Simulation summary

formula & space group & system & method & remark & result \\
\hline
Ca4Mg2Sb3As & #8 & in the unit cell of Sr4Mg2Sb3As & HSE12s+SOC & - & calculated direct band gap 1.383 eV \\
BaPt2Ga2 & #139 & in the unit cell of BaAu2Ga2 & DFT-PBEsol & - & ρab (phonon-limited, 300 K) 24.73 μΩ-cm; phonon resistivity ρph parallel to c at T = 300 K 72.70 μΩ-cm; electron-phonon coupling strength λ 0.699; 300 K electron mean free path 4.129 nm \\
KInS2 & #119 & - & DFT-PBEsol & without LO-TO splitting & highest-frequency Γ mode without LO–TO splitting 297 1/cm \\
CuInBi & #186 & - & DFT-PBEsol & - & lowest ω_opt(Γ) (< 0 if imaginary) 40.95 1/cm \\